Computed values

r2SCAN gives BaCdSeTe (space group R3m) a computed electronic band gap of 1.62 eV.
PBEsol gives Nb₅W₄Co (space group P4/mmm) (+3% biaxial strain in the (100) plane, other dimensions held) (remark: not the ground state; doubtful) a near-Fermi-level density of states (DOS, window half-width ≈ 0.2 eV) of 0.809 states/eV per atom, a ΔE vs. the undeformed cell of 45.78 meV atom⁻¹ and an average in-plane stress (σ_xx + σ_yy)/2 (tensile > 0) of 14.19 GPa.